Calculated properties

[PBEsol ΔSCF on r²SCAN+rVV10 geometries] 0.25 ML O(hcp)/Ru(0001)-(2×2), C atom (bonded to 3 H, and to 3 Ru of the surface) of intact adsorbed CH3, coverage 0.99 per nm²: core-level C 1s binding energy (from the Fermi level, calibrated to one measured line) = 284.01 eV